{"compound": "rock-salt SrS", "space_group": "Fm-3m", "method": "r2SCAN+rVV10", "Pugh's ductility index (B/G)": 1.51, "P-wave velocity VP [km s⁻¹]": 5.30, "shear sound velocity [km s⁻¹]": 3.15, "average speed of sound [km s⁻¹]": 3.48, "θ_Debye [K]": 345, "minimum phonon thermal conductivity [W/mK]": 0.71}
{"compound": "orthorhombic In₄PdIrBa₂", "space_group": "Amm2, no. 38", "method": "r2SCAN meta-GGA", "remark": "metallic, and in good metals electrons carry most of the heat", "Pugh's ductility index (B/G)": 1.94, "P-wave velocity VP [km s⁻¹]": 3.16, "shear sound velocity [km s⁻¹]": 1.75, "average speed of sound [km s⁻¹]": 1.95, "θ_Debye [K]": 194, "minimum phonon thermal conductivity [W/mK]": 0.41}
{"compound": "tetragonal LiFeSe₂O₆", "space_group": "I4̄2d, no. 122", "method": "r2SCAN+U", "Pugh's ductility index (B/G)": 1.83, "P-wave velocity VP [km s⁻¹]": 4.62, "shear sound velocity [km s⁻¹]": 2.60, "average speed of sound [km s⁻¹]": 2.89, "θ_Debye [K]": 354, "minimum phonon thermal conductivity [W/mK]": 0.93}
{"compound": "orthorhombic IrVNb₂", "space_group": "Ama2, no. 40", "method": "r2SCAN meta-GGA", "remark": "metallic, and in good metals electrons carry most of the heat", "Pugh's ductility index (B/G)": 2.11, "P-wave velocity VP [km s⁻¹]": 5.88, "shear sound velocity [km s⁻¹]": 3.17, "average speed of sound [km s⁻¹]": 3.54, "θ_Debye [K]": 419, "minimum phonon thermal conductivity [W/mK]": 1.1}
{"compound": "orthorhombic PtRhCa", "space_group": "Imma, no. 74", "method": "r2SCAN meta-GGA", "remark": "metallic, and in good metals electrons carry most of the heat", "Pugh's ductility index (B/G)": 2.08, "P-wave velocity VP [km s⁻¹]": 4.80, "shear sound velocity [km s⁻¹]": 2.60, "average speed of sound [km s⁻¹]": 2.90, "θ_Debye [K]": 329, "minimum phonon thermal conductivity [W/mK]": 0.81}
{"compound": "monoclinic VSnF₄", "space_group": "C2/c, no. 15", "method": "r2SCAN+U", "Pugh's ductility index (B/G)": 2.71, "P-wave velocity VP [km s⁻¹]": 4.33, "shear sound velocity [km s⁻¹]": 2.15, "average speed of sound [km s⁻¹]": 2.42, "θ_Debye [K]": 294, "minimum phonon thermal conductivity [W/mK]": 0.80}
{"compound": "SrCu6As2", "space_group": "P4/mmm", "method": "r2SCAN meta-GGA", "remark": "metallic, and in good metals electrons carry most of the heat", "Pugh's ductility index (B/G)": 2.76, "P-wave velocity VP [km s⁻¹]": 4.06, "shear sound velocity [km s⁻¹]": 2.01, "average speed of sound [km s⁻¹]": 2.25, "θ_Debye [K]": 266, "minimum phonon thermal conductivity [W/mK]": 0.71}
{"compound": "BaMg2AgGa", "space_group": "I4mm", "method": "r2SCAN meta-GGA", "remark": "metallic, and in good metals electrons carry most of the heat", "Pugh's ductility index (B/G)": 2.73, "P-wave velocity VP [km s⁻¹]": 3.56, "shear sound velocity [km s⁻¹]": 1.77, "average speed of sound [km s⁻¹]": 1.98, "θ_Debye [K]": 199, "minimum phonon thermal conductivity [W/mK]": 0.45}
{"compound": "orthorhombic Mn₈Si₂B₃", "space_group": "Pmmn, no. 59", "method": "r2SCAN meta-GGA", "remark": "metallic, and in good metals electrons carry most of the heat", "Pugh's ductility index (B/G)": 1.34, "P-wave velocity VP [km s⁻¹]": 7.01, "shear sound velocity [km s⁻¹]": 4.29, "average speed of sound [km s⁻¹]": 4.74, "θ_Debye [K]": 637, "minimum phonon thermal conductivity [W/mK]": 1.8}
{"compound": "cubic Rh₇Co", "space_group": "Fm3̄m, no. 225", "method": "r2SCAN meta-GGA", "remark": "metallic, and in good metals electrons carry most of the heat", "Pugh's ductility index (B/G)": 1.97, "P-wave velocity VP [km s⁻¹]": 6.13, "shear sound velocity [km s⁻¹]": 3.37, "average speed of sound [km s⁻¹]": 3.76, "θ_Debye [K]": 470, "minimum phonon thermal conductivity [W/mK]": 1.3}
{"compound": "Y4NiSn8", "space_group": "Pmm2", "method": "r2SCAN meta-GGA", "remark": "metallic, and in good metals electrons carry most of the heat", "Pugh's ductility index (B/G)": 1.67, "P-wave velocity VP [km s⁻¹]": 4.17, "shear sound velocity [km s⁻¹]": 2.41, "average speed of sound [km s⁻¹]": 2.67, "θ_Debye [K]": 272, "minimum phonon thermal conductivity [W/mK]": 0.58}
{"compound": "tetragonal Mn₂SrC₂", "space_group": "I4/mmm, no. 139", "method": "r2SCAN meta-GGA", "remark": "metallic, and in good metals electrons carry most of the heat", "Pugh's ductility index (B/G)": 1.84, "P-wave velocity VP [km s⁻¹]": 6.16, "shear sound velocity [km s⁻¹]": 3.46, "average speed of sound [km s⁻¹]": 3.85, "θ_Debye [K]": 481, "minimum phonon thermal conductivity [W/mK]": 1.3}
{"compound": "monoclinic Pd₂Ni₂TiHf₂As₄", "space_group": "Pm, no. 6", "method": "r2SCAN meta-GGA", "remark": "metallic, and in good metals electrons carry most of the heat", "Pugh's ductility index (B/G)": 2.18, "P-wave velocity VP [km s⁻¹]": 4.92, "shear sound velocity [km s⁻¹]": 2.63, "average speed of sound [km s⁻¹]": 2.93, "θ_Debye [K]": 344, "minimum phonon thermal conductivity [W/mK]": 0.88}
{"compound": "trigonal Ga₂Mg₂SeS₄", "space_group": "P3̄m1, no. 164", "method": "r2SCAN+rVV10", "Pugh's ductility index (B/G)": 1.73, "P-wave velocity VP [km s⁻¹]": 4.79, "shear sound velocity [km s⁻¹]": 2.74, "average speed of sound [km s⁻¹]": 3.05, "θ_Debye [K]": 331, "minimum phonon thermal conductivity [W/mK]": 0.76}
{"compound": "orthorhombic C₆H₁₃ClN₂", "space_group": "Cmc2₁, no. 36", "method": "r2SCAN+rVV10", "Pugh's ductility index (B/G)": 2.11, "P-wave velocity VP [km s⁻¹]": 4.00, "shear sound velocity [km s⁻¹]": 2.15, "average speed of sound [km s⁻¹]": 2.40, "θ_Debye [K]": 358, "minimum phonon thermal conductivity [W/mK]": 1.2}
{"compound": "monoclinic Cu₂Na₃SbO₆", "space_group": "C2/m, no. 12", "method": "r2SCAN meta-GGA", "Pugh's ductility index (B/G)": 1.62, "P-wave velocity VP [km s⁻¹]": 5.88, "shear sound velocity [km s⁻¹]": 3.42, "average speed of sound [km s⁻¹]": 3.79, "θ_Debye [K]": 504, "minimum phonon thermal conductivity [W/mK]": 1.4}